First-principles data

rev-vdW-DF2 predicts that IrAgRb₂F₆ in Fm3̄m has a calculated smallest direct gap of 1.394 eV.
PBEsol+DMFT gives ordered MoSn₁.₅Si₀.₅ in Fmm2 a largest lasting moment of a d shell in the paramagnet of 0.124 μB, a largest instantaneous moment of a d shell of 1.734 μB and a mass enhancement of the quasiparticles of 1.098.
DD-r2SCANH gives AlGa₃Mg₂O₈ in R3m ((0001) in-plane biaxial strain of -0.75%) a calculated band gap of 6.7 eV.
mTASK gives Ca6S5Se in C2/m (at 2 GPa) (remark: doubtful: the run may have ended in a false, metastable or unconverged electronic or spin state) a calculated band gap of 4.1 eV.
MS1 predicts that AlNi₂Ca in R3̄m (with the lattice vectors of CaNi₂Ga) has a density of states within about 0.2 eV of the Fermi level of 0.570 states/eV per atom and a mean Fermi velocity of 4.779 10⁵ m/s.
HISS predicts that SnZnMn in P4/nmm (with the lattice vectors of MnZnGe) has a density of states within about 0.2 eV of the Fermi level of 0.272 states/eV per atom, a spin polarisation near the Fermi level of -29.85 % and a largest spin moment on one atom of 4.176 μB.
DFT (r2SCAN) predicts that HfSc₂CaO₆ in R3̄ has a static dielectric constant of 15.
SevenNet-l3i5 (machine-learned potential) gives ZrGeSb in P4/nmm a lowest optical phonon at the zone centre (negative if imaginary) of 46.84 cm⁻¹.
MACE-MPA-0 (machine-learned potential) predicts that Pd2NiSn in P4/mmm has a bulk modulus of 144 GPa.
MACE-MPA-0 (machine-learned potential) gives InAgGeSe₄ in I4̄ (+0.5% [001] uniaxial strain) an energy relative to the unstrained cell of 0.059 meV/atom and a uniaxial stress, positive in tension of 0.143 GPa.
GW (G0W0@r2SCAN) gives Zn₃MgS₂Te₂ in C2 (-1.6% [100] uniaxial strain) a calculated band gap of 2.9 eV.
AM05+U gives AgCuBr6 in P312 (remark: doubtful: it relaxed to a cell whose proportions differ from the given one's by over 8%) a volume of 24 Å³ per atom.
hybrid DFT (HSE06) gives MnCaF₆ in R3̄ ((0001) in-plane biaxial strain of +0.5%) a lattice constant a of 5.581 Å, a lattice constant c of 14.03 Å, a density of 2.752 g/cm³, a mean distance to the nearest neighbour of 1.857 Å, a shortest distance from F to its first shell of neighbours of 1.799 Å and a longest distance from F to its first shell of neighbours of 1.799 Å. Experimentally, unstrained MnCaF6 (LiSbF6 type, R-3) has a = 5.21, c = 14.13 Å and a density of 3.07 g/cm³ (powder, X-ray density).
DFT (PBEsol) predicts that Nb2Pt in P4/nmm has a lowest optical phonon at the zone centre (negative if imaginary) of 72.25 cm⁻¹.
DFT (PBEsol) gives Cu₃Si₄ in I4/mmm a density of states within about 0.2 eV of the Fermi level of 0.382 states/eV per atom.
PET-MAD-S 1.6 (machine-learned potential) gives NiCsH in Cmcm (remark: without LO-TO splitting) a highest zone-center phonon of 1427 cm⁻¹.
HSE12s predicts that Hf₃MgN₄ in Pm3̄m has a bulk modulus of 270 GPa.
hybrid DFT (HSE06) predicts that RhIrBaO₆ in P312 (remark: doubtful) has a calculated band gap of 0.5 eV.
DFT (PBEsol) predicts that BiAg₃Te₄ in I4/mmm has a volume of 26 Å³ per atom.
r2SCAN+D3(BJ) gives Mo₃S₃Se₂Te in P3m1 (+1.6% [11̄00] uniaxial strain) a volume of 20 Å³ per atom.
TM gives SnAuSb₂ in Cmmm (under an applied pressure of 0.5 GPa) a calculated band gap of 0.0 eV.
DFT (PBEsol) gives GaZnBa in C2/m a mean distance to the nearest neighbour of 2.865 Å, a lattice constant a of 10.91 Å, a lattice constant b of 4.877 Å, a lattice constant c of 7.372 Å, a β of the conventional cell of 131.8 ° and a mean distance from the Ga site to its 4 nearest neighbours of 2.740 Å.
DFT (PBEsol) predicts that Ta₂BaAs₂O₁₁ in R3̄m ((112̄0) in-plane biaxial strain of -2.4%) has a calculated smallest direct gap of 2.774 eV.
HSEsol predicts that Cd₂Mg₂STe₃ in Cm (under an applied pressure of 1.5 GPa) has a calculated band gap of 2.1 eV.
DFT (PBEsol) gives Ga2GeTe in I-42d a shear modulus (Hill average) of 30.21 GPa, a Young's modulus (Hill average) of 75.80 GPa, an elastic constant C11 of 79.01 GPa, an elastic constant C12 of 38.24 GPa and an elastic constant C13 of 36.91 GPa.
MS-PBEl predicts that AgRh in Pm3̄m has a formation energy of 0.5 eV per atom.
EAM (force field) predicts that AlZr₂ in I4/mcm (+3% [100] uniaxial strain) has an energy relative to the unstrained cell of 0.082 meV/atom and a uniaxial stress, positive in tension of -0.042 GPa.
r2SCAN+D3(BJ) predicts that AuPSeS in P1 has a highest zone-centre vibration of the computed cell of 568.9 cm⁻¹ and an energy of mixing from AuPS2 and AuPSe2 in the Pm structure of 1.095 meV/atom.
DFT (r2SCAN) predicts that Zn₄Cd₃Se₇ in R3m ((0001) in-plane biaxial strain of -1%) (remark: without LO-TO splitting) has a highest zone-center phonon of 242 cm⁻¹.
DFT (PBEsol) gives Hf₂ZrCaO₇ in C2 (biaxially strained by +2% in the (001) plane, cell otherwise fixed) an energy relative to the unstrained cell of 10.14 meV/atom and a mean in-plane stress, positive in tension of 5.167 GPa.
DFT (PBEsol) predicts that AlAgMg₂Te₄ in I4̄2m has a hole mass (harmonic mean over directions) of 0.378 m_e, a shear modulus (Hill average) of 13.69 GPa, a Young's modulus (Hill average) of 37.06 GPa, an elastic constant C11 of 53.87 GPa and an elastic constant C12 of 36.65 GPa.
DFT-LDA gives Zn₃STe₂ in P6₃mc (remark: doubtful: the gap is so narrow that the bands may be inverted) an electron effective mass of 0.11 electron masses.